Computed values

Within ωB97M-V//ωB97X-D3(BJ), the gas-phase ion-pair formation e⁻ + TeMe(NHtBu) → TeMe⁻ + NHtBu⁺ (rearranged) + e⁻ (remark: not checked against measurements) is found to have a thermodynamic threshold energy at 0 K of 5.29 eV.
the gas-phase dissociative ionization e⁻ + Ru(NMe2)3 → Ru(NMe2)2 + NMe2⁺ (rearranged) + 2 e⁻ was studied in PBE0-D3(BJ)//ωB97X-D3(BJ) (remark: not checked against measurements), where its thermodynamic threshold energy at 0 K equals 8.87 eV.